Simulation summary

- (NH$_4$)$_2$K$_3$Al$_4$TaF$_{22}$ [P1]: hybrid DFT (HSE06) ΔH$_f$ -2.76 eV/atom
- α-niobium dioxide(100) slab [I4$_1$/a]: DFT (r2SCAN) γ$_{surf}$ 1.03 J/m2
- Li$_{13}$Mn$_4$(PO$_4$)$_3$P$_4$ [I$\bar{4}$2m]: hybrid DFT (HSE06) ΔH$_f$ -1.89 eV/atom
- ScW$_2$CoB$_3$ [Cmcm]: DFT (r2SCAN) theoretical density 11.20 g/cm^3, energy above the lowest-energy combination of other phases 115 meV per atom, atomization energy per atom 6.62 eV/atom, electronic density of states at the Fermi level N(E$_F$) 0.39 per eV per atom
- ordered K$_{0.75}$Li$_{0.25}$Ge$_{0.5}$Si$_{0.5}$ [Pnma]: hybrid DFT (HSE06) calculated electronic band gap 1.78 eV
- Zn3ScN3 [Pnma]: DFT (r2SCAN) magnetic moment 0.00 μB per atom
- Y4CoSi2 [Pnma]: DFT (r2SCAN) theoretical density 4.79 g/cm^3, energy above the lowest-energy combination of other phases 91 meV per atom, atomization energy per atom 4.90 eV/atom
- MnRhGe [P63/mmc]: DFT (r2SCAN) magnetic moment 1.33 μB per atom
- CuHfVO$_5$ [P$\bar{1}$]: DFT (r2SCAN) ΔH$_f$ -2.57 eV/atom
- AuCrF$_7$ [P$\bar{1}$]: r2SCAN+U+rVV10 maximum on-site magnetic moment 1.60 Bohr magnetons, net magnetization 0.00 T, min(E$_{non}$-FM) − E$_{FM}$ -11 meV per magnetic atom
- Bi$_4$As$_2$S$_3$ [Pnma]: HSE06+D3 ΔH$_f$ -0.20 eV/atom
- MgScSbO$_5$ [C2/c]: r2SCAN+rVV10 ΔH$_f$ -2.70 eV/atom
- BaFeCo$_8$Si$_4$ [I4/mcm]: DFT (r2SCAN) modulus of rigidity 66 GPa, Young's modulus 173 GPa
- CsBi$_5$Co$_6$O$_{17}$ [C2]: r2SCAN+rVV10 magnetic moment 0.00 μB per atom
- ZnU2O6 [P321]: DFT (r2SCAN) modulus of rigidity 54 GPa, Young's modulus 143 GPa
- Sr$_3$NiO$_4$ [Immm]: r2SCAN+U atomic volume 14.9 Å^3/atom
- CrVSiO5 [C2/c]: hybrid DFT (HSE06) calculated direct gap E$_g$^dir 3.42 eV
- SrHgSn [P63mc]: r2SCAN+rVV10 theoretical density 7.90 g/cm^3, energy above the lowest-energy combination of other phases -39 meV per atom, atomization energy per atom 2.72 eV/atom, electronic density of states at the Fermi level N(E$_F$) 0.08 per eV per atom
- CrCoIrPdPtZn$_3$ [P4mm]: DFT (r2SCAN) magnetic moment 0.00 μB per atom
- NiHf$_2$O$_5$ [Cc]: r2SCAN+U theoretical density 8.82 g/cm^3
- Sc2GaTiO6 [Pna21]: r2SCAN+U (remark: the magnetic order is undecided) maximum on-site magnetic moment 0.66 Bohr magnetons, net magnetization 0.10 T, min(E$_{non}$-FM) − E$_{FM}$ 0.0 meV per magnetic atom
- Y$_2$Zn$_2$O$_5$ [Pna2$_1$]: DFT (r2SCAN) theoretical density 5.43 g/cm^3, energy above the lowest-energy combination of other phases 78 meV per atom, atomization energy per atom 5.62 eV/atom
- Fe2PdS4 [Fd-3m]: r2SCAN+rVV10 theoretical density 5.14 g/cm^3, atomization energy per atom 4.21 eV/atom, electronic density of states at the Fermi level N(E$_F$) 0.46 per eV per atom
- Ba$_2$CoNi$_4$Ge$_4$(001) slab [C2/m]: DFT (r2SCAN) WF 2.01 eV